| Crystal | System | Method | Remark | Result |
|---|---|---|---|---|
| reaction Ru(CH2CHCH2)2(cod)* → Ru(CH2CHCH2)(cod)* + CH2CHCH2* on Ru(0001) precovered with 1.9 CH2CHCH2 per nm² | 1.59 nm² cell, cod: 1,5-cyclooctadiene | harmonic transition-state theory on r2SCAN+rVV10//rev-vdW-DF2 | the same calculation in rev-vdW-DF2 missed its lab check on clean surfaces' barriers; the path may rise further; a lower path may have been missed; only an estimate, as no saddle converged; may be too fast, as any rise to the separated fragments isn't counted | log10 of the rate constant of the forward reaction in s⁻¹ at 200 °C 10.5; log10 of the rate constant of the forward reaction in s⁻¹ at 300 °C 11.0; log10 of the rate constant of the forward reaction in s⁻¹ at 400 °C 11.3 |
| decomposition of adsorbed CH3OH to adsorbed CH3 and adsorbed OH on Mo(110) with 8.9 preadsorbed Cl atoms per nm² | simulation cell of 1.12 nm² in the surface plane | harmonic transition-state theory on r2SCAN+rVV10//rev-vdW-DF2 | the same calculation in rev-vdW-DF2 missed its lab check on clean surfaces' barriers; the layer rearranges into a higher form than its reference, and a lower one may exist | log10 of the rate constant of the forward reaction in s⁻¹ at 200 °C -3.7; log10 of the rate constant of the forward reaction in s⁻¹ at 300 °C -1.1; log10 of the rate constant of the forward reaction in s⁻¹ at 400 °C 0.7; log10 of the reverse rate constant in s⁻¹ at 300 °C, per site at unit coverages -3.6; log₁₀ of the reaction probability per gas-surface collision at 300 °C, without blocking by the layer -13.7 |
| dissociation of H from adsorbed BHOC(CH3)(CHC(CH3)(O)), leaving BOC(CH3)(CHC(CH3)(O))* with H* also adsorbed, at Rh(100) | - | harmonic transition-state theory on RPBE//rev-vdW-DF2 | a bond is so stretched that an adsorbate may be little more than its pieces | log10 of the rate constant of the forward reaction in s⁻¹ at 200 °C 13.0; log10 of the rate constant of the forward reaction in s⁻¹ at 300 °C 13.1; log10 of the rate constant of the forward reaction in s⁻¹ at 400 °C 13.1 |